Computed values

compound  symmetry  theory  remark  result  measured
CaPtF6(11-20) (R-3) on top of SnO2(101) (P42/mnm)  -  r2SCAN+rVV10  -  interfacial work of separation 0.923 J m-2; shortest interatomic distance across the interface 2.16 angstrom; interfacial dipole -0.592 eV  -
BaBr2(001) (Pnma) deposited on SnO2(101) (P42/mnm), lattice match 3  -  r2SCAN+rVV10 with HSE06 band edges  -  valence band offset (BaBr2 relative to SnO2) 1.24 eV; conduction band offset (BaBr2 relative to SnO2) 3.58 eV  -
WTe2(001) (Pmn21) on top of PrOBr(001) (P4/nmm)  -  r2SCAN+rVV10  this method failed a lab check: work of separation  interfacial work of separation 0.213 J m-2  -
MgGeO3(110) (C2/c) deposited on Ca2SnO4(111) (Pbam)  -  r2SCAN+rVV10 with HSE06 band edges  -  valence band offset (MgGeO3 relative to Ca2SnO4) -0.0506 eV; conduction band offset (MgGeO3 relative to Ca2SnO4) 0.0603 eV  -
Pm-3m SmRh(110) on P42/mnm Bi2MgO6(110)  -  r2SCAN+rVV10  this method failed a lab check: work of separation  interfacial work of separation 5.93 J m-2  -
ThO2(110) (Fm-3m) on top of BaSnO3(110) (Pm-3m)  -  r2SCAN+rVV10  -  interfacial work of separation 1.46 J m-2; shortest interatomic distance across the interface 2.33 angstrom; interfacial dipole -1.33 eV  -
ThNi2(10-11) (P6/mmm) on top of CaTa4O11(11-20) (P6322)  -  r2SCAN+rVV10  -  shortest interatomic distance across the interface 1.95 angstrom; interfacial dipole -1.44 eV  -
ZnSb(100) (Pbca) on top of HfO2(001) (P42/nmc)  -  r2SCAN+rVV10  -  interfacial work of separation 0.436 J m-2; shortest interatomic distance across the interface 2.05 angstrom; interfacial dipole -0.184 eV  -
InAs0.9375Sb0.0625/In0.4375Al0.5625As on In0.9375Ga0.0625As(001)  -  HSE06+SOC  -  conduction band offset (In0.4375Al0.5625As relative to InAs0.9375Sb0.0625) 0.704 eV; valence band offset (InAs0.9375Sb0.0625 relative to In0.4375Al0.5625As) 0.247 eV; calculated E_g(InAs0.9375Sb0.0625) 0.216 eV; calculated E_g(In0.4375Al0.5625As) 1.17 eV  -
Sc2Se3  Fddd  r2SCAN  -  crystallographic density D_x 4.48 g/cm³; formation energy with respect to competing phases -100 meV per atom; cohesive energy 5.10 eV per atom  density 4.55 g/cm³ (Sc2S3 type, orthorhombic, 298 K), cohesive energy 4.91 eV per atom (heats of formation)
2D heterostructure LaOBr/SnS  -  r2SCAN+rVV10  -  interface binding energy 12.6 meV/Å²; interlayer spacing 3.48 angstrom; interfacial dipole -0.136 eV  -
Hf3S  Cmcm  r2SCAN  the crystal is unstable  energy released on reaction with solid magnesium 0.40 eV per Mg atom  -
Cu2O(111) (Pn-3m) deposited on Al4C3(0001) (R-3m)  -  r2SCAN+rVV10 with HSE06 band edges  -  valence band offset (Cu2O relative to Al4C3) -0.416 eV; conduction band offset (Cu2O relative to Al4C3) -0.606 eV  -
SrCO3(001) (Pnma) deposited on MoSe2(0001) (P63/mmc)  -  r2SCAN+rVV10 with HSE06 band edges  -  valence band offset (SrCO3 relative to MoSe2) -0.449 eV; conduction band offset (SrCO3 relative to MoSe2) 4.55 eV  -
2D heterostructure ZrSeS/PtSeTe  -  r2SCAN+rVV10 with HSE06 band edges  unreliable, as it has next to no gap; this method failed a lab check: barrier for holes  valence band offset (PtSeTe relative to ZrSeS) 1.21 eV  -
CoCr/a-HfSiO4  -  r2SCAN  a learned potential made the glass  separated-electrode WF 4.07 eV; ideal work of separation with unrelaxed surfaces 1.43 J m-2  -